DFT results

| Compound | Space group | System | Method | Remark | Result |
|---|---|---|---|---|---|
| polar orthorhombic (Pca21) Hf0.5Zr0.5O2 with Ti on 12.5% of the cation sites | - | (001) film at 0% biaxial strain, one quasi-random Hf14Zr14Ti4O64 cell, uniform polarization reversal with the polar and spacer layers swapping roles | LDA | not checked against measurements | ferroelectric switching barrier 57.2 meV per formula unit; reaction energy of polarization switching, E_final − E_initial, without dopant rearrangement 0.6 meV per formula unit; spontaneous polarization P_s (half the switched charge along c) 57.9 μC cm⁻² |
| TiN | Fm-3m | open-type step running in the [11-2] direction on the (111) facet with titanium termination, unreconstructed, one layer high, from the vicinal (243) surface with terraces 8.9 Å wide, second lowest-energy edge termination in PBEsol at midway chemical potentials, whose least coordinated atom is Ti with 2 neighbours, stoichiometric | RPBE on rescaled PBEsol geometries | the same calculation in r2SCAN+rVV10 missed its lab check; the unreconstructed terrace may be unstable against steps | energy to form one repeat length of step edge 458 meV; formation energy per unit length of step edge 87.3 meV/Å |
| elementary step MoO2Br2* → MoO2Br* + Br* on NH-covered Mo(321) with 12.6 preadsorbed NH per nm² | - | 1.11 nm² cell | optB88-vdW//rev-vdW-DF2 | the same calculation in rev-vdW-DF2 missed its lab check on clean surfaces' barriers; it may split as it lands; a ligand has nearly left the adsorbed molecule | energy barrier for the surface reaction from the adsorbed initial state 0.10 eV |
| H at an interstitial site near the interface between (001)-oriented silicon and its SiO2 overlayer in model 2 | - | 1.2 Å into the Si from interface 1, bonded to 2 Si at charge +1, bonded to 1 O at charge -1 | HSE06 | one site in one model | spin-only total magnetic moment of the supercell, charge state 0 1 μ_B; distance from the H atom to its nearest bonded neighbor, Si, in the 0 charge state 1.488 Å; IAO-based partial atomic charge on H at total charge 0 -0.11 e; largest atomic Hirshfeld spin population, on Si, charge state 0 0.47 μ_B |
| Ta | Im-3m | Ir on Ta's site at the 1/2⟨111⟩ edge dislocation, Burgers vector 1/2⟨111⟩, line along ⟨112⟩, glide plane (110), one defect per 8.0 Å of line | PBEsol | - | nearest-neighbor distance of Ir in the bulk 2.80 Å; Löwdin charge of Ir in the bulk 0.33 e |
| sapphire (Al2O3) | - | calcium dopant on an aluminum site complexed with interstitial hydrogen, charge -1, spin 1/2, about C1 symmetry, nucleus: Ca with 6 O at 2.07 to 2.29 Å, part of the defect, 2.71 Å from the atom with the most spin | PBEsol on HSE06 geometries | this charge is never the stable one; the isotropic part lacks core polarization | ⁴³Ca Fermi contact coupling 1.12 MHz; anisotropic ⁴³Ca hyperfine constant b (A∥ = a + 2b) -0.13 MHz |
| monoclinic HfO2 | P21/c | N on O's site next to Ti on Hf's site, charge +2, spin 1/2, on the O site with 3 Hf at a mean 2.08 Å, about C1 symmetry, nucleus: Hf with 6 O at 2.04 to 2.23 Å and 1 N at 2.34 Å, 2.34 Å from the atom with the most spin | DD-PBE0 on HSE06 geometries | - | Voronoi atomic spin population ρ -0.004 electrons |
| ZnS | P63mc | wurtzite structure, in tension along [0001], other stresses relaxed | r2SCAN | - | strain energy at 1% tensile strain 0.9 meV atom⁻¹; strain energy at 2.5% tensile strain 5.3 meV atom⁻¹; strain energy at 5% tensile strain 20.1 meV atom⁻¹; strain energy at 7.5% tensile strain 43.5 meV atom⁻¹; strain energy at 10% tensile strain 74.3 meV atom⁻¹; strain energy at 12.5% tensile strain 110.7 meV atom⁻¹ |
| amorphous ternary oxide containing indium and gallium in a mole ratio of 1 to 1 | - | In atom (bonded to 6 O; 3.43 Å from the defect) at interstitial H (charge -1; as a hydroxyl; nearest metals Ga at 2.4 Å, Ga at 2.6 Å, Ga at 2.6 Å, In at 2.7 Å and In at 3.4 Å) | r2SCAN | such values missed their lab check, which had only other elements; a learned potential made the glass; metals trap two of the electrons, and in HSE06 such forms are almost never as stable as charge +1 | ¹¹⁵In quadrupole coupling C_Q (eQV_zz/h) 128 MHz; η_Q 0.88 |
| amorphous ternary oxide containing gallium and zinc in a mole ratio of 5 to 1 | - | O atom (bonded to 3 Ga; 3.38 Å from the defect) at interstitial H (charge -1; as a hydroxyl; nearest metals Ga at 2.3 Å, Ga at 2.3 Å, Zn at 3.0 Å, Ga at 3.0 Å and Ga at 3.1 Å) | r2SCAN | such values missed their lab check; a learned potential made the glass; the structure isn't a minimum in HSE06; metals trap two of the electrons | ¹⁷O NMR quadrupolar coupling parameter C_Q 5.67 MHz; η_Q 0.63 |
| SiClOCH3 adsorbate on the Si termination of HfSi(210) (axis convention b < c < a) | - | - | r2SCAN+rVV10//rev-vdW-DF2 | the same calculation in rev-vdW-DF2 missed its lab check | E_f vs. CH4(g), H2O(g), SiH4(g), HCl(g) and H2(g) -1.59 eV |
| tetragonal SrTiO3(001) with SrO termination, initially bare, after uptake of 0.8 HBr/nm² | - | reaction HBr(g) → HBr(surface, split or whole), 1.21 nm² cell | rev-vdW-DF2//r2SCAN+rVV10 | not checked against measurements | mean reaction energy between zero coverage and this coverage -2.62 eV |
| Si(100)-(2×1), with one Br on each dimer atom | - | Cl atom (in Cl2MoO2; bonded to Mo; one of 2 alike) of reacted MoO2Cl2 (turned into BrCl2MoO2 (with Br from the slab, on Si)), coverage 0.85 per nm² | r2SCAN ΔSCF on r2SCAN+rVV10 geometries | not checked against measurements; other products may be lower | Cl 2p3/2 binding-energy shift excluding final-state relaxation, relative to Cl bound to Mo in gaseous MoO2Cl2 -0.74 eV |
| ordered In0.25Al0.75As | P-43m | vanadium dopant on an aluminum site, an ordered alloy | HSE06 | this method missed its lab check | most positive thermodynamically stable charge state 0.00 e; minimum stable charge state -1 e |
| wurtzite ZnO, clean (10-10) surface | - | ordered monolayer of the thiol C7H8S (R-SH → RS* + H*, R = benzyl, H* on a surface anion), 2.98 molecules per nm², 1 per cell | r2SCAN+rVV10 on rev-vdW-DF2 geometries | this kind of calculation missed its lab check; such changes were mostly too negative | ΔΦ (vacuum level shift, no band bending) -1.02 eV |
| wurtzite AlN with Be on 4.17% of the cation sites and Ti on 4.17% of the cation sites | - | stress-free, one quasi-random Al44Be2Ti2N48 cell, uniform polarization reversal through the layered hexagonal structure | LDA | not checked against measurements | ferroelectric switching barrier 161.7 meV per formula unit; reaction energy of polarization switching, E_final − E_initial, without dopant rearrangement -0.3 meV per formula unit; spontaneous polarization P_s (half the switched charge along c) 135.1 μC cm⁻² |
| Ag | Fm-3m | substitutional Os on the Ag site at the (111) intrinsic stacking fault | RPBE on r2SCAN geometries | not checked against measurements; this method finds another magnetic state | segregation energy at the site closest to the fault plane (negative = bound) 0.044 eV; segregation energy at the lowest-energy site near the fault (negative = bound) 0.002 eV |
| additional C atom in a-Ti35Al15N50 | - | mean over cells, no tunneling | RPBE + harmonic transition-state theory on rescaled r2SCAN geometries and vibrations | not checked against measurements; the glass itself settled at a saddle, which makes this unsure; a most stable site has a host atom moved to another place, and a lower one may have been missed; mostly host atoms move at a saddle, so the prefactor is poor; a site's energy may be too low, if the glass itself settled; an unconverged hop may be higher; the glass itself settled at a site, which makes this unsure; for H in metallic glasses such barriers are mostly above the measured ones; a learned potential made the glass; may be off by several orders of magnitude | common logarithm of the diffusion coefficient D (m² s⁻¹) at 25 °C -59.1; common logarithm of the diffusion coefficient D (m² s⁻¹) at 100 °C -48.5; common logarithm of the diffusion coefficient D (m² s⁻¹) at 400 °C -29.9 |
| uncovered (0001) face of ruthenium | - | band of the C-H stretch of CH bonded to two C (one mode per cell) at the reacting site before the step C5H5* + H* → CpH (earlier: CpH dissociates at a bond to H), 1.0 nm² cell | r2SCAN+rVV10 | such values missed their lab check in r2SCAN+rVV10 | harmonic vibrational wavenumber ν̃ 3032 cm⁻¹; anharmonic frequency (Morse estimate) 2894 cm⁻¹; vibrational wavenumber in the harmonic approximation with hydrogen exchanged for deuterium 2240 cm⁻¹ |
| Ag diffusion along the Cu Σ5(001) twist GB (fcc) | - | - | r2SCAN | this method missed its lab check | Ag–V pair migration energy along [310] (Cu sites) 0.48 eV; Ag–V pair migration energy along [-130] (Cu sites) 0.60 eV; activation energy for migration of the Ag interstitial or interstitialcy along [310] 0.84 eV; activation energy for migration of the Ag interstitial or interstitialcy along [-130] 0.81 eV |
| CH3C(O)2CHC(O)O adsorbed on Rh(100) | - | - | optB88-vdW//rev-vdW-DF2 | the same calculation in rev-vdW-DF2 missed its lab check | ΔE_form with CH4, H2O and H2 gases as the energy reference 4.27 eV |
| FE Hf0.5Zr0.5O2(111) (Pca2_1) between (111)-oriented iridium plates with no voltage across them | - | 6 cation planes thick, ordered alloy, fcc Ir strained to fit the film, abrupt single-domain model, polarization counted from cubic fluorite, with 1/2 H added for each outermost cation at its top interface, polarized toward the top interface | r2SCAN+rVV10 | not checked against measurements; includes any change in the interface's reconstruction | uncorrected ΔE_H vs. stoichiometric interface and H2 (0 K) -0.42 eV per H added |
| amorphous Na2Si2O5 | - | one He atom | rev-vdW-DF2 on r2SCAN+rVV10 geometries | not checked against measurements; a learned potential made the glass | solution energy at the most stable site (relative to the free gas, negative if bound, median of 5 cells) -0.01 eV |
| NH2N(a) → NHN(a) + H(a) on the Ir(100) facet | - | - | harmonic transition-state theory on r2SCAN+rVV10//rev-vdW-DF2 | the same calculation in rev-vdW-DF2 missed its lab check on barriers | log10 k_fwd (s⁻¹) at 200 °C 5.0; log10 k_fwd (s⁻¹) at 300 °C 6.3; log10 k_fwd (s⁻¹) at 400 °C 7.2; log10(k_rev/s⁻¹) at 300 °C, per site at unit coverages -0.4 |